Computed values

DFT (PBEsol) run on infinite-layer CaCuO2, +2% biaxial strain in the (100) plane, other dimensions held finished: computed VBM–CBM gap = 0.0 eV; vs observed: unstrained CaCuO2 (P4/mmm): band gap = 1.5 eV
r2SCAN0 run on B2InN2P [#156] finished: computed VBM–CBM gap = 2.1 eV